## LiNbS2 (R3m)
HSE06 results
theoretical band-gap energy: 1.19 eV

## TlPb2BiTe4 (Cmmm)
r2SCAN+rVV10 results
theoretical band-gap energy: 0.71 eV

## Cs2InCl4 (C2/m)
HSE06 results
theoretical band-gap energy: 1.88 eV

## LiCl3 (Pnma)
r²SCAN results
theoretical band-gap energy: 2.40 eV

## LiLuS2 (R-3m)
DD-r2SCANH with spin-orbit coupling results
theoretical band-gap energy: 3.52 eV

## Nb2O5 (Pbam)
DD-r2SCANH with spin-orbit coupling results
theoretical band-gap energy: 3.47 eV
experiment: Nb2O5 (phase not stated): band gap 3.4 eV (n-type)

## ReAlSi (Cmcm)
r²SCAN results
theoretical band-gap energy: 0.48 eV

## YAgCdP2 (P3m1), start: r²SCAN
GW (G0W0 from r2SCAN) results
theoretical band-gap energy: 1.17 eV